According to HSE06, Co at a substitutional site (Co_Ge) in diamond-cubic Ge (at the measured lattice, charge 0, spin 1/2, about C3v symmetry, nucleus: Ge with 4 Ge at 2.45 Å, 6.18 Å from the atom with the most spin, mean of 3 alike) (remark: may be spin-contaminated; the isotropic part lacks core polarization) has an isotropic ⁷³Ge hyperfine constant of -6.83 MHz and a ⁷³Ge anisotropic hf coupling A_aniso (A∥ = A_iso + 2A_aniso) of 0.77 MHz. At the PBEsol on HSE06 geometries level, Cd on Ge's site in rutile GeO2 (P42/mnm) (charge -1, spin 1/2, about D2h symmetry, nucleus: Ge with 6 O at 1.83 to 1.93 Å, 2.92 Å from the atom with the most spin, mean of 2 alike) (remark: the isotropic part lacks core polarization) shows an isotropic ⁷³Ge hyperfine constant of 7.35 MHz and a ⁷³Ge anisotropic hf coupling A_aniso (A∥ = A_iso + 2A_aniso) of -0.19 MHz.